Computed values

[rMS-RPBEl] monoclinic Hg3S2Se in Cc, (0 1 0)-oriented surface, 12.7 Å film: ionization potential = 5.32 eV
[HSE06+D3] monoclinic GeSe4Sn in P2_1/m, two-dimensional (2D) nanosheet, 1 layer: theoretical Eg = 0.96 eV
[r²SCAN+SOC] orthorhombic BaSi2: theoretical largest eigenvalue gap in the neighborhood of the Fermi level = 1.019 eV, theoretical highest occupied to lowest unoccupied eigenvalue gap = 1.019 eV [experimental value: band gap = 1.3 eV (orthorhombic BaSi2 type, 300 K, indirect)]
[DFT (r2SCAN)] monoclinic HfP4Sb4ScZr6 in Cm: avg. distance from Hf to its 3 NNs = 2.585 Å, avg. distance from Sc to its 3 NNs = 2.616 Å
[hybrid DFT (HSE06)] tetragonal Ag2CaSr in P4/mmm, (1 1 0)-oriented surface, 5.3 Å film: E_vac − EF = 2.45 eV
[DFT (r2SCAN)] Ca2IrPt3Al4 in C222, Sn substituting for Al (site 1 of 3), 1 in 12: a = 6.021 Å, unit-cell parameter b = 6.025 Å, lattice constant c = 10.29 Å, average distance from the dopant site to its 4 nearest neighbors = 2.646 Å, ΔV_atom/V_atom = 1.433 %
[DFT-PBEsol] tetragonal IrLa2O2P2Ru in P-4m2, neutral Ir vacancy, 32-atom cell: density of states within about 0.4 eV of the Fermi energy = 0.181 states/eV per atom
[r²SCAN+SOC] Ag2GeSbS4 in Pmn21, N substituting for S (site 2 of 3), 1 in 16 (remark: doubtful: it includes the strain energy of another functional's geometry): substitution energy = 1.20 eV
[DFT (LDA)] tetragonal GaHfTiZn in I-4m2, (1 0 0)-oriented surface, 6.2 Å film: density of states within about 0.2 eV of the Fermi energy = 1.239 states/eV per atom
[MACE-MPA-0 (machine-learned potential)] orthorhombic Cd2MgO3 in Cmc2_1, Ag-for-Cd substitution, 1 in 12: substitution energy = 2.40 eV
[HISS] monoclinic CdCu2S3SeSi in Cm, (0 1 0)-oriented surface, 15.5 Å film: theoretical lowest direct band-gap energy E_dir = 2.902 eV
[DFT (r2SCAN)] LT-GePtTi, Au-for-Ti substitution, 1 in 8: a = 5.979 Å, average distance from the dopant site to its 4 nearest neighbors = 2.676 Å, ΔV_atom/V_atom = 1.510 %
[hybrid DFT (HSE06)] Ca2Ni2Zn in Immm, (100) surface, 4.1 Å film (remark: doubtful): E_vac − EF = 3.10 eV
[MACE-MPA-0 (machine-learned potential)] SrCaPd2O6 in Amm2: bulk elastic modulus = 122 GPa
[r²SCAN+D3(BJ)] BiSb5Se2Te7 in P3m1: theoretical largest eigenvalue gap in the neighborhood of the Fermi level = 0.342 eV, theoretical highest occupied to lowest unoccupied eigenvalue gap = 0.342 eV
[HSEsol] hexagonal GaPd2Sr in P6_3/mmc, (10-10)-oriented surface, 11.3 Å film: theoretical Eg = 0.00 eV
[DFT (r2SCAN)] altaite (PbTe), neutral Pb vacancy, 32-atom cell, Te-rich (remark: doubtful): energy of formation = 1.38 eV
[hybrid DFT (HSE06)] LaRhGa4Ge2 in P4/mmm (remark: doubtful): Poisson's ratio (Hill) = 0.359, transverse wave speed cT in a polycrystalline solid = 1.994 km s⁻¹, elastic-constant Debye temperature TD = 250.5 K
[DFT (r2SCAN)] InAl3P4 in Cm, Ga substituting for Al (site 3 of 3), 1 in 18: theoretical largest eigenvalue gap in the neighborhood of the Fermi level = 1.977 eV, theoretical highest occupied to lowest unoccupied eigenvalue gap = 1.977 eV
[DFT (LDA)] monoclinic As7Ga2In6Sb in Cm, Mg-for-In substitution (site 2 of 6), 1 in 18 (remark: doubtful: it includes the strain energy of another functional's geometry): substitution energy = -0.03 eV
[PBEsol+DMFT] rhombohedral BiFe2NaO6 in R3, neutral Fe vacancy (site 1 of 2), 40-atom cell: highest long-lived on-site d-electron moment in the paramagnetic (PM) phase = 4.064 μ_B, max. instantaneous d moment = 4.183 μ_B
[PET-MAD-S 1.6 (machine-learned potential)] monoclinic Mg5Rh6Sn in C2/m, neutral Rh vacancy (next to 6 Mg and 2 Sn), 36-atom cell, from the pure elements: energy of formation = 1.20 eV
[PET-OMat-S (machine-learned potential)] trigonal Cd4MgO8Zn3 in P3m1, neutral Zn vacancy (site 1 of 3), 48-atom cell, from the pure elements: energy of formation = 5.03 eV
[DFT-PBEsol] NbN in P-62m, Mo substituting for Nb (3-fold site), 1 in 18: substitution energy = 1.52 eV